Simulation summary

compound	space group	case	experiment	functional	result
La8Rh3Co	No. 166	La-site Sr (SrLa) (next to 3 Rh), sublattice concentration 1/16	-	DFT (r2SCAN)	unit-cell edge length a 8.435 Å; c 18.68 Å; doped-site bond distance d_avg, averaged over the 3 nearest neighbours 3.048 Å; relative change in volume per atom 1.364 %
K3HfTa2O9	No. 164	Ta-site W (WTa), sublattice concentration 1/6	-	DFT (r2SCAN)	unit-cell edge length a 5.704 Å; c 6.990 Å; doped-site bond distance d_avg, averaged over the 6 nearest neighbours 1.929 Å; relative change in volume per atom -0.796 %
V11Ir	Immm	-	-	DFT (r2SCAN)	unit-cell edge length a 4.234 Å; b-axis length 5.969 Å; c 12.55 Å; crystal density 7.880 g/cm^3; nearest-neighbor distance averaged over all atoms 2.541 Å; shortest interatomic distance d_min 2.527 Å
Cd2InVAs4	I-4	Ti substituting for V, 1 in 4	-	DFT-PBEsol	unit-cell edge length a 5.986 Å; c 11.62 Å; doped-site bond distance d_avg, averaged over the 4 nearest neighbours 2.437 Å; relative change in volume per atom 0.851 %
Cs2RbGaF6	No. 225	-	a = 9.129 Å (cubic Fm-3m)	hybrid DFT (HSE06)	unit-cell edge length a 9.237 Å; crystal density 4.509 g/cm^3; nearest-neighbor distance averaged over all atoms 2.265 Å; shortest interatomic distance d_min 1.908 Å
HfMoN	No. 156	N-site P (PN), sublattice concentration 1/9	-	DFT (r2SCAN)	unit-cell edge length a 3.187 Å; c 4.792 Å; doped-site bond distance d_avg, averaged over the 6 nearest neighbours 2.571 Å; relative change in volume per atom 2.533 %
Ti3WAl2	No. 123	W-site Mo (MoW), sublattice concentration 1/4	-	DFT (r2SCAN)	unit-cell edge length a 3.232 Å; c 9.240 Å; doped-site bond distance d_avg, averaged over the 14 nearest neighbours 2.898 Å; relative change in volume per atom -0.022 %
Ta3Mo8	No. 12	-	-	DFT (r2SCAN)	unit-cell edge length a 13.15 Å; b-axis length 4.502 Å; c 6.956 Å; crystal density 12.22 g/cm^3; nearest-neighbor distance averaged over all atoms 2.720 Å; angle between the a and c axes of the conventional cell 120.2 degrees
SiO2	No. 72	O-site Se (SeO) (site 1 of 2), sublattice concentration 1/36	-	hybrid DFT (HSE06)	unit-cell edge length a 5.175 Å; b-axis length 10.93 Å; c 8.911 Å; doped-site bond distance d_avg, averaged over the 2 nearest neighbours 2.212 Å; relative change in volume per atom 2.916 %
Ti6CO2	No. 162	O-site B (BO), sublattice concentration 1/6	-	DFT (r2SCAN)	unit-cell edge length a 5.219 Å; c 4.833 Å; doped-site bond distance d_avg, averaged over the 6 nearest neighbours 2.188 Å; relative change in volume per atom 1.877 %
Li2HgSnTe4	No. 121	Hg-site Cd (CdHg), sublattice concentration 1/4	-	DFT (r2SCAN)	unit-cell edge length a 6.403 Å; c 12.86 Å; doped-site bond distance d_avg, averaged over the 4 nearest neighbours 2.860 Å; relative change in volume per atom -0.006 %
Zr6ZnN	P-1	-	-	DFT (r2SCAN)	unit-cell edge length a 5.089 Å; b-axis length 5.784 Å; c 5.924 Å
Fe4Co3NiB4	Amm2	-	-	DFT-PBEsol	unit-cell edge length a 6.978 Å; b-axis length 4.158 Å; c 7.028 Å
Ti5Te4	I4/m	Pt substituting for Ti (12-fold site), 1 in 15	-	DFT (r2SCAN)	unit-cell edge length a 10.24 Å; c 3.741 Å; doped-site bond distance d_avg, averaged over the 12 nearest neighbours 2.925 Å; relative change in volume per atom 0.354 %
NaBaAgSnSe4	No. 82	-	-	hybrid DFT (HSE06)	unit-cell edge length a 7.473 Å; c 8.421 Å; crystal density 4.963 g/cm^3; nearest-neighbor distance averaged over all atoms 2.711 Å; shortest interatomic distance d_min 2.530 Å
1T-PtS2	P-3m1	B substituting for Pt, 1 in 9	-	rev-vdW-DF2	unit-cell edge length a 3.555 Å; c 5.048 Å; doped-site bond distance d_avg, averaged over the 6 nearest neighbours 2.337 Å; relative change in volume per atom -1.408 %
rocksalt InAs	-	In-site Hf (HfIn), sublattice concentration 1/16	-	DFT (r2SCAN)	unit-cell edge length a 5.679 Å; doped-site bond distance d_avg, averaged over the 6 nearest neighbours 2.756 Å; relative change in volume per atom -0.266 %
YTa3N6	P21/m	P substituting for N (site 1 of 6), 4.17% P	-	DFT (r2SCAN)	unit-cell edge length a 8.758 Å; b-axis length 3.188 Å; c 8.847 Å; doped-site bond distance d_avg, averaged over the 5 nearest neighbours 2.598 Å; relative change in volume per atom 3.429 %
BaCaZn	No. 123	Ba-site Sr (SrBa), x_Sr = 12.5%	-	DFT (r2SCAN)	unit-cell edge length a 3.904 Å; c 14.23 Å; doped-site bond distance d_avg, averaged over the 4 nearest neighbours 3.320 Å; relative change in volume per atom -1.446 %
Hf3Nb2Mo3C4	No. 156	-	-	DFT (r2SCAN)	unit-cell edge length a 3.131 Å; c 19.96 Å
CaIrP	No. 198	Ir-site Co (CoIr), sublattice concentration 1/8	-	DFT (r2SCAN)	unit-cell edge length a 6.153 Å; doped-site bond distance d_avg, averaged over the 3 nearest neighbours 2.116 Å; relative change in volume per atom -1.451 %
CoPd3Ni4	C2/m	-	-	DFT (r2SCAN)	unit-cell edge length a 5.298 Å; b-axis length 5.301 Å; c 7.539 Å
GaAl2N3	No. 157	N-site P (PN) (next to 2 Al and 2 Ga), sublattice concentration 1/18	-	DFT (r2SCAN)	unit-cell edge length a 5.486 Å; c 5.134 Å; doped-site bond distance d_avg, averaged over the 4 nearest neighbours 2.194 Å; relative change in volume per atom 3.982 %
CaPt3B	No. 187	B-site Ga (GaB), sublattice concentration 1/6	-	DFT (r2SCAN)	unit-cell edge length a 5.465 Å; c 3.090 Å; doped-site bond distance d_avg, averaged over the 6 nearest neighbours 2.484 Å; relative change in volume per atom 3.233 %